Na2NiCoAs2 (P-4m2), -2.25% biaxial strain in the (110) plane / PBE / cell length a 3.946 Å / lattice parameter c 6.755 Å / crystallographic density D<sub>x</sub> 4.951 g cm⁻³ / mean NN distance 2.559 Å / minimum first-shell coordination distance d<sub>min</sub> of Ni 2.373 Å / longest Ni–neighbour distance in the first coordination sphere 2.373 Å
BiNbAs2Cl2 (P-6m2, hexagonal) / PBE+D3(BJ) / cell length a 3.161 Å / lattice parameter c 14.98 Å / crystallographic density D<sub>x</sub> 6.693 g cm⁻³ / mean NN distance 2.850 Å